## silicon (111) surface, initially bare with a (2×2) adatom and rest-atom structure, with 5.2 × 10¹⁴ I atoms/cm² adsorbed, removal of one surface atom as SiI4(g), 1.53 nm² cell
RPBE//r²SCAN+rVV10 results
remark: not checked against measurements; a rebuilt layer, which a real surface needn't reach; an upper bound
E_removal (easiest site found, any ligands from the surface): 4.80 eV